Calculated properties

The reaction N-H* + AlMe2(OiPr) → N-AlMe(OiPr)* + CH4 (first ligand exchange) on AlN(10-10) with full NH2 coverage of the surface Al sites and full H coverage of the surface N sites (one per site) (0.93 nm² cell) was studied in RPBE//r2SCAN+rVV10 (remark: r2SCAN+rVV10 missed its lab check on barriers; a higher saddle may lie on the way; other bonds change too), where its activation barrier from the adsorbed state equals 0.95 eV, its relative energy of the transition state (zero = separated reactants) equals 0.79 eV and its backward barrier from the adsorbed products equals 2.02 eV.
Within optB88-vdW//r2SCAN+rVV10, the reaction C6H6N* + H2 → aniline + H* at a full inhibitor layer of aniline (bound by aniline → C6H6N* + ½ H2; 4.5 per nm²) on bare TiN(100) (1.78 nm² cell) (remark: r2SCAN+rVV10 missed its lab check on layers' densities and losses) is found to have an Ea from the adsorbed state of 0.55 eV, a ΔETS (vs. separated reactants) of 0.35 eV, a ΔE_rxn (separated reactants → adsorbed products) of 0.09 eV, a net reaction energy with reactants and products at infinite separation of 1.86 eV and a gaseous product desorption energy of 1.77 eV.
Within optB88-vdW//r2SCAN+rVV10, the reaction Ru(chd)(CO)3 → Ru(chd)(CO)2* + CO* (Ru(chd)(CO)3 = tricarbonyl(1,3-cyclohexadiene)ruthenium) on bare (110) face of molybdenum (1.12 nm² cell) (remark: r2SCAN+rVV10 missed its lab check on barriers) is found to have an Ea from the adsorbed state of 0.36 eV and a ΔETS (vs. separated reactants) of -4.48 eV.
The reaction MoO2Br* + H2 → MoHO2* + HBr on β-Si3N4(0001) with 6.0 OH and 6.0 NH per nm², carrying the product of O-H* + MoO2Br2 → O-MoO2Br* + HBr (1.50 nm² cell) was studied in ωB97M-V//r2SCAN+rVV10 (remark: not checked against measurements; the reference surface relaxed to a lower form; the slab has a lower form), where its Ea from the adsorbed state equals 1.51 eV, its ΔETS (vs. separated reactants) equals 1.41 eV, its ΔE_rxn (separated reactants → adsorbed products) equals 0.91 eV, its net reaction energy with reactants and products at infinite separation equals 1.25 eV and its gaseous product desorption energy equals 0.34 eV.